Task: estimate the r2SCAN result for Fr$_2$KYF$_6$ [Fm$\bar{3}$m].
Answer: conduction-band density-of-states effective mass 0.42 m_0, effective conduction band density of states (300 K) 6.9e+18 per cm³, energy separation between the two lowest conduction bands 1.63 eV, m$_h$ 20 m_0, hole density-of-states effective mass 48 m_0 and N$_v$ at 300 K 8.3e+21 per cm³

Q: What does r2SCAN give for Y4Al2O9 [P21/c]?
A: The conduction-band density-of-states effective mass is 0.50 m_0, the effective conduction band density of states (300 K) is 8.9e+18 per cm³, the energy separation between the two lowest conduction bands is 0.71 eV, the m$_h$ is 9.3 m_0, the hole density-of-states effective mass is 13 m_0 and the N$_v$ at 300 K is 1.2e+21 per cm³.

Q: What does r²SCAN+rVV10 give for C$_{12}$H$_{28}$Br$_{12}$Cu$_6$N$_4$Pb [R$\bar{3}$]?
A: The conduction-band density-of-states effective mass is 1.1 m_0, the effective conduction band density of states (300 K) is 3e+19 per cm³, the energy separation between the two lowest conduction bands is 0.48 eV, the hole density-of-states effective mass is 19 m_0, the N$_v$ at 300 K is 2.1e+21 per cm³ and the valence-band separation E$_{v1}$ − E$_{v2}$ is 0.08 eV.

Q: What does r2SCAN give for Ce2CdN2Te2 [P42/nmc]?
A: The conduction-band density-of-states effective mass is 20 m_0, the effective conduction band density of states (300 K) is 2.3e+21 per cm³, the energy separation between the two lowest conduction bands is 0.00 eV, the m$_h$ is 0.59 m_0, the hole density-of-states effective mass is 1.8 m_0 and the N$_v$ at 300 K is 6.2e+19 per cm³.

Task: estimate the r2SCAN result for CuInAl$_4$S$_8$ [R3m].
Answer: conduction-band density-of-states effective mass 0.48 m_0, effective conduction band density of states (300 K) 8.4e+18 per cm³, energy separation between the two lowest conduction bands 0.33 eV, m$_h$ 2.2 m_0, hole density-of-states effective mass 8.2 m_0 and N$_v$ at 300 K 5.9e+20 per cm³

Task: estimate the r2SCAN result for Na2CaCdAs2 [Pmc21].
Answer: conduction-band density-of-states effective mass 0.10 m_0, effective conduction band density of states (300 K) 8.1e+17 per cm³, energy separation between the two lowest conduction bands 0.80 eV, m$_h$ 0.51 m_0, hole density-of-states effective mass 1.5 m_0 and N$_v$ at 300 K 4.4e+19 per cm³

Q: What does r²SCAN+U give for Bi$_2$CoTiO$_6$ [R3]?
A: The conduction-band density-of-states effective mass is 1.5 m_0, the effective conduction band density of states (300 K) is 4.5e+19 per cm³, the energy difference from the first conduction band to the next with the same spin is 0.07 eV, the m$_h$ is 4.2 m_0, the hole density-of-states effective mass is 8.1 m_0 and the N$_v$ at 300 K is 5.8e+20 per cm³.

Q: What does r2SCAN give for Ag$_5$PdF$_8$ [I$\bar{4}$]?
A: The conduction-band density-of-states effective mass is 15 m_0, the effective conduction band density of states (300 K) is 1.5e+21 per cm³, the energy difference from the first conduction band to the next with the same spin is 1.11 eV, the energy separation to the opposite-spin conduction band minimum is 1.03 eV, the m$_h$ is 6.9 m_0 and the hole density-of-states effective mass is 5.6 m_0.

Q: What does r2SCAN give for Li$_2$Mg$_3$PuO$_6$ [C2/m]?
A: The conduction-band density-of-states effective mass is 9.8 m_0, the effective conduction band density of states (300 K) is 7.7e+20 per cm³, the energy difference from the first conduction band to the next with the same spin is 0.53 eV, the energy separation to the opposite-spin conduction band minimum is 1.05 eV, the m$_h$ is 9.6 m_0 and the hole density-of-states effective mass is 5.9 m_0.

Q: What does r²SCAN+U give for rhombohedral Rb2CoMnCl6 [R-3m]?
A: The conduction-band density-of-states effective mass is 9.4 m_0, the effective conduction band density of states (300 K) is 7.2e+20 per cm³, the energy difference from the first conduction band to the next with the same spin is 0.06 eV, the energy separation to the opposite-spin conduction band minimum is 1.48 eV, the m$_h$ is 6.2 m_0 and the hole density-of-states effective mass is 9.6 m_0.

Task: estimate the r2SCAN result for KGaNpO5 [C2/c].
Answer: conduction-band density-of-states effective mass 3.6 m_0, effective conduction band density of states (300 K) 1.7e+20 per cm³, energy difference from the first conduction band to the next with the same spin 0.00 eV, hole density-of-states effective mass 43 m_0, N$_v$ at 300 K 7.2e+21 per cm³ and VB1–VB2 splitting in the spin channel of the VBM 0.00 eV

Q: What does r²SCAN+rVV10 give for Na$_4$Tm$_3$ScTe$_8$ [R$\bar{3}$m]?
A: The conduction-band density-of-states effective mass is 1.7 m_0, the effective conduction band density of states (300 K) is 5.4e+19 per cm³, the energy separation between the two lowest conduction bands is 0.00 eV, the m$_h$ is 0.48 m_0, the hole density-of-states effective mass is 1.0 m_0 and the N$_v$ at 300 K is 2.6e+19 per cm³.